Simulation summary

a collision-limit estimate on ωB97M(2)//PBE0-D3(BJ) predicts that the gas-phase reaction Cu(hfac)(NMe3) → Cu(hfac) + NMe3 (hfac: hexafluoroacetylacetonato) (remark: not checked against measurements) has an upper bound on log10(k∞/s⁻¹) at 200 °C of 0.6, an upper bound on log10(k∞/s⁻¹) at 300 °C of 3.8 and an upper bound on log10(k∞/s⁻¹) at 400 °C of 6.0.

a collision-limit estimate on PBE0-D3(BJ) gives the gas-phase reaction SiH2(PH3) → SiH2 + PH3 (remark: not checked against measurements) an upper bound on log10(k∞/s⁻¹) at 200 °C of 3.2, an upper bound on log10(k∞/s⁻¹) at 300 °C of 5.6 and an upper bound on log10(k∞/s⁻¹) at 400 °C of 7.2.

a collision-limit estimate on ωB97M(2)//PBE0-D3(BJ) gives the gas-phase reaction Ag(iPr-amd) → Ag + iPr-amd (iPr-amd: N,N'-diisopropylacetamidinato) (remark: not checked against measurements) an upper bound on log10(k∞/s⁻¹) at 200 °C of -6.2, an upper bound on log10(k∞/s⁻¹) at 300 °C of -2.2 and an upper bound on log10(k∞/s⁻¹) at 400 °C of 0.6.

a collision-limit estimate on r2SCAN-D4//PBE0-D3(BJ) predicts that the gas-phase reaction GeH3(NHMe) → GeH3 + NHMe (remark: not checked against measurements) has an upper bound on log10(k∞/s⁻¹) at 200 °C of -14.1, an upper bound on log10(k∞/s⁻¹) at 300 °C of -8.5 and an upper bound on log10(k∞/s⁻¹) at 400 °C of -4.5.

a collision-limit estimate on r2SCAN-D4//PBE0-D3(BJ) gives the gas-phase reaction [Mo(OH)5]2 → 2 Mo(OH)5 (remark: not checked against measurements; a ground state's spin is unsure; at the collision or kT/h limit) an upper bound on log10(k∞/s⁻¹) at 300 °C of 13.1.

a collision-limit estimate on r2SCAN-D4//PBE0-D3(BJ) gives the gas-phase reaction HfCl(OiPr)3 → Hf(OiPr)3 + Cl (remark: not checked against measurements) an upper bound on log10(k∞/s⁻¹) at 200 °C of -39.6, an upper bound on log10(k∞/s⁻¹) at 300 °C of -29.6 and an upper bound on log10(k∞/s⁻¹) at 400 °C of -22.5.

a collision-limit estimate on PBE0-D3(BJ) gives the gas-phase reaction WCl2(OH)4 → WCl(OH)4 + Cl (remark: not checked against measurements) an upper bound on log10(k∞/s⁻¹) at 200 °C of -11.9, an upper bound on log10(k∞/s⁻¹) at 300 °C of -6.9 and an upper bound on log10(k∞/s⁻¹) at 400 °C of -3.4.

a collision-limit estimate on CCSD(T)//PBE0-D3(BJ) gives the gas-phase reaction RuF2 → RuF + F (remark: not checked against measurements; spin-orbit coupling is treated only roughly) an upper bound on log10(k∞/s⁻¹) at 200 °C of -41.5, an upper bound on log10(k∞/s⁻¹) at 300 °C of -31.4 and an upper bound on log10(k∞/s⁻¹) at 400 °C of -24.2.

a collision-limit estimate on ωB97M-V//PBE0-D3(BJ) predicts that the gas-phase reaction SnFCl3 → SnCl3 + F (remark: not checked against measurements) has an upper bound on log10(k∞/s⁻¹) at 200 °C of -32.4, an upper bound on log10(k∞/s⁻¹) at 300 °C of -23.7 and an upper bound on log10(k∞/s⁻¹) at 400 °C of -17.6.

a collision-limit estimate on r2SCAN-D4//PBE0-D3(BJ) predicts that the gas-phase reaction BiH2Cl → BiH2 + Cl (remark: not checked against measurements) has an upper bound on log10(k∞/s⁻¹) at 200 °C of -16.9, an upper bound on log10(k∞/s⁻¹) at 300 °C of -11.2 and an upper bound on log10(k∞/s⁻¹) at 400 °C of -7.2.

a collision-limit estimate on CCSD(T)//PBE0-D3(BJ) predicts that the gas-phase reaction SiCpMe3 → SiMe3 + Cp (remark: not checked against measurements) has an upper bound on log10(k∞/s⁻¹) at 200 °C of -15.8, an upper bound on log10(k∞/s⁻¹) at 300 °C of -9.6 and an upper bound on log10(k∞/s⁻¹) at 400 °C of -5.3.

a collision-limit estimate on ωB97M-V//PBE0-D3(BJ) predicts that the gas-phase reaction SiMe3F → SiMe3 + F (remark: not checked against measurements) has an upper bound on log10(k∞/s⁻¹) at 200 °C of -56.7, an upper bound on log10(k∞/s⁻¹) at 300 °C of -43.7 and an upper bound on log10(k∞/s⁻¹) at 400 °C of -34.7.